DFT results

The recoil ejection of Al from the surface of initially bare NiAl(110), then modified (added Cl: 4.3 per nm²) (kick along the outward normal to the Al atom, which has 6 Al-Ni, 4 Al-Al and 1 Al-Cl bonds to the surface and lies 1.92 Å below the highest atom, 0.92 nm² cell at 0 K, one trajectory after a recoil of 9.264 eV) was studied in r2SCAN molecular dynamics, where its maximum force opposing ejection of the Al atom equals 4.76 eV/Å, its height of the Al atom above its initial position when the force peaks equals 1.07 Å, its polar emission angle as the Al comes clear of the surface equals 49 °, its E_∥ of Al as it clears the surface equals 1.23 eV, its substrate kinetic energy as the aluminum atom escapes from the surface equals 0.72 eV and its maximum slab-atom displacement d_max as the Al clears the surface equals 1.15 Å.